Q: What does PBEsol+DMFT give for ordered Hf$_{2.5}$Ti$_{1.5}$Mo$_3$ in Pm?
A: The largest lasting magnetic moment of any d shell in the paramagnetic regime is 0.305 μ_B, the largest unscreened (instantaneous) d-shell local moment is 1.790 μ_B and the quasiparticle mass renormalisation is 1.121.